Computed values

Within GGA-PBEsol, Na2AuCoO4(010) surface (Amm2, orthorhombic) (5.4 Å film) (remark: not the ground state) is found to have a theoretical VBM–CBM gap of 0.00 eV.
The (11-20) surface of LiSn3BiTe5 (R3m) (6.6 Å film) was studied in r²SCAN, where its EA equals 4.34 eV.
CoRu3GeSi3 (R3) was studied in HSE06, where its theoretical VBM–CBM gap equals 0.00 eV.
Substitutional Ga on the Zn site (site 1 of 2) in Cd2Zn3Se5 (I-4m2, tetragonal) (1 in 9) was studied in PET-MAD-S 1.6 (machine-learned potential), where its ΔE_sub equals 0.76 eV.
VRhNiZn(110) surface (P4mm, tetragonal) (3.8 Å film) was studied in HSE06, where its theoretical VBM–CBM gap equals 0.00 eV.
Substitutional In on the Zr site in Th3P4-type zirconium(IV) nitride (1 in 12) was studied in LDA (remark: doubtful: it includes the strain energy of another functional's geometry), where its ΔE_sub equals 6.17 eV.
Within PET-OMAD-S (machine-learned potential), Na3NbSe4 (I-43m) is found to have an elastic modulus C11 of 38.64 GPa, an elastic modulus C12 of 10.73 GPa and an elastic modulus C44 of -1.71 GPa.
Substitutional Pb on the Na site (site 1 of 2) in Na2LiTlCl6 (R3, rhombohedral) (1 in 6) was studied in r²SCAN, where its theoretical width of the largest electronic gap close to EF equals 2.401 eV and its theoretical E_LUMO − E_HOMO equals 0.412 eV.
Within r²SCAN, substitutional Si on the Ge site in ZnAl2GeN4 (I-42m, tetragonal) (1 in 5) is found to have a theoretical width of the largest electronic gap close to EF of 3.553 eV and a theoretical E_LUMO − E_HOMO of 3.553 eV.
Within HSE06, a sheet of BaPb2C2O6F2 (R-3m) (1 layer) (remark: doubtful: it includes the strain energy of another functional's geometry) is found to have a ΔEf of -2.01 eV atom⁻¹.
The (001) surface of ScZr2Co (Pnma) (8.5 Å film) was studied in GGA-PBEsol, where its electronic density of states near the Fermi level (within about 0.2 eV) equals 1.447 states/eV per atom.
Ir3Fe3Ni (Cmcm) was studied in r²SCAN (remark: not the ground state), where its electronic density of states near the Fermi level (within about 0.4 eV) equals 0.926 states/eV per atom, its spin polarization near EF equals -24.58 % and its highest spin magnetic moment among all atomic sites equals 3.100 Bohr magnetons.